Computed values

crystal & case & method & remark & result \\
\hline
low-cristobalite SiO$_2$(101) (single-silanol coverage: 4.9 nm⁻²) & band of the Si-O stretch of O bonded to Hf and Si (mixed with the Hf-O stretch of O bonded to Hf and Si; motion of the slab's own bonds; one mode per cell) at the reacting site after the step O-HfCl3* + glycol → O-HfCl2(OCH2CH2OH)* + HCl (earlier: HfCl4 binds at O-H and loses Cl as HCl), computational cell 1.6 nm² in area & r2SCAN+rVV10 & such values missed their lab check in r2SCAN+rVV10; the product may have lower forms & harmonic wavenumber 1029 cm-1 \\
amorphous HfO2 with 6.7 OH per nm² & loss peak (mostly the O-H stretch of hydrogen-bonded OH bonded to Hf) in the infrared difference spectrum (after less before, reacting groups only, field normal to the surface, 20 cm-1 line width) of the step O-H* + MoO2Cl2 → O-MoO2Cl* + HCl, 1.2 nm² cell & r2SCAN+rVV10 & such values missed their lab check in r2SCAN+rVV10; one small patch, and a learned potential made the glass; the product may have lower forms & harmonic wavenumber 3644 cm-1 \\
β-Si$_3$N$_4$(0001) with 6.0 NH$_2$/nm² and 6.0 NH/nm² & band of the symmetric N-H stretch of weakly hydrogen-bonded NH2 bonded to Si (2 modes per cell) at the reacting site after the step N-H* + HfBr4 → N-HfBr3* + HBr, computational cell 1.5 nm² in area & rev-vdW-DF2 & such values missed their lab check in r2SCAN+rVV10; the product may have lower forms & harmonic wavenumber (intensity-weighted mean) 3356 cm-1 \\